DFT results

compound  system  functional  remark  energy of the transition state less that on the clean surface, both relative to the gas [eV]
reaction Si2Cl6* → 2 SiCl3* on Ni/Si-terminated NiSi(111) precovered with 1.9 dmap per nm²  1.54 nm² cell, dmap: 1-dimethylamino-2-propoxide  optB88-vdW//rev-vdW-DF2  the same calculation in rev-vdW-DF2 missed its lab check on clean surfaces' barriers; the layer has a lower arrangement that the search missed; only an estimate, as no saddle converged; the clean surface's cell may differ in width; the clean surface's value is doubtful  0.35
dissociation of Mo(N(CH3)2)4* into Mo(CH3NCH2)(N(CH3)2)3* and H* on Mo(321) with 5.4 preadsorbed Al atoms per nm²  surface cell area 1.67 nm²  rev-vdW-DF2  this method missed its lab check on clean surfaces' barriers; the clean surface was searched harder than the layer  1.28
the reaction CH3OH* → CH2OH* + H* on Rh(111) precovered with 2.5 Me-amd per nm²  1.57 nm² cell, Me-amd: N,N'-dimethylacetamidinate  RPBE//rev-vdW-DF2  it binds differently on the clean surface; the clean surface's cell may differ in width  0.27
the reaction Ru(chd)(CO)3* → Ru(cyclo[CH2CHCHCHCHCH])(CO)3* + H* on Ru(10-15) precovered with 5.9 NH per nm²  1.69 nm² cell, chd: 1,3-cyclohexadiene  r2SCAN+rVV10//rev-vdW-DF2  the same calculation in rev-vdW-DF2 missed its lab check on clean surfaces' barriers; the layer rearranges into a higher form than its reference, and a lower one may exist; the search may have missed a lower arrangement of the layer; the clean surface was searched harder than the layer; DFT didn't follow the whole path; it binds differently on the clean surface  2.14
reaction SiH2Cl2* → SiHCl2* + H* on Si-terminated CoSi2(111) precovered with 2.7 Me-amd per nm²  1.49 nm² cell, Me-amd: N,N'-dimethylacetamidinate  optB88-vdW//rev-vdW-DF2  the same calculation in rev-vdW-DF2 missed its lab check on clean surfaces' barriers; the layer has a lower arrangement that the search missed; the clean surface's cell may differ in width; the clean surface's value is doubtful; it binds differently on the clean surface  -0.80
Si2H6* → SiH3SiH2* + H* on F-precovered, Si-terminated NbSi2(10-12) (16.3 F/nm²)  surface cell area 1.53 nm²  rev-vdW-DF2  this method missed its lab check on clean surfaces' barriers; the layer has a lower arrangement that the search missed; the surface itself rearranges; the layer rearranges into a higher form than its reference, and a lower one may exist; may include a further rebuilding of the surface; it binds differently on the clean surface  2.23
reaction TiCpCl3* → TiCl3* + (Cp)* on Si-terminated C54-TiSi2(111) precovered with 17.6 Ti per nm²  surface cell area 1.36 nm²  r2SCAN+rVV10//rev-vdW-DF2  the same calculation in rev-vdW-DF2 missed its lab check on clean surfaces' barriers; may include the slab's own magnetism; DFT didn't follow the whole path; it binds differently on the clean surface  -4.43
H transfer to the surface (Si3H8* → SiH3SiH2SiH2* + H*) on the Si-terminated (112) slab of tetragonal MoSi2 with a preadsorbed I layer of 5.6 atoms nm⁻²  surface cell area 1.24 nm²  RPBE//rev-vdW-DF2  the barrier may be far too high, as the path may not begin at the reactant's lowest pose; the surface itself rearranges; the layer rearranges into a higher form than its reference, and a lower one may exist; the search may have missed a lower arrangement of the layer; it binds differently on the clean surface  1.74